Simulation summary

At the r²SCAN level, a near-interface H interstitial at Al₂O₃ on Al₀.₂₅Ga₀.₇₅N(0001) (amorphous Al₂O₃ side of interface 2, 4.6 Å in, Al₀.₂₅Ga₀.₇₅N N face (0001̄), bonds to 1 O when q = +1, to 1 Al when q = -1) (remark: one site in one model; one charge is only metastable; its depth differs with its charge; the same calculation in HSE06 missed its lab check) shows an ε(+1/0) − E_VBM, Al₀.₂₅Ga₀.₇₅N of 4.10 eV.
At the r²SCAN level, an O vacancy near the interface of SiO2 on the polar faces of Al0.25Ga0.75N (2.7 Å into the amorphous SiO2 from interface 2, the N face, (000-1), of Al0.25Ga0.75N against SiO2, at a site bonded to 2 Si) (remark: one site in one model; includes a wider rearrangement of the stack; not converged with the cell's size; the same calculation in HSE06 missed its lab check) shows an ε(+2/0) − E_VBM, Al₀.₂₅Ga₀.₇₅N of 2.86 eV.